compound  symmetry  system  method  remark  calculated bandgap [eV]
LiAlMn$_4$Se$_8$  F-43m, cubic  -  DFT (r2SCAN)  not the ground state  0.00
beta-Ge$_3$N$_4$  -  +0.5% biaxial strain in the (0001) plane  LAK  -  2.46
RuIr$_3$Sn$_4$  R3, rhombohedral  -  DFT (PBE)  -  0.00
HfZrGe$_2$O$_8$  I-4, tetragonal  -  WC  -  3.85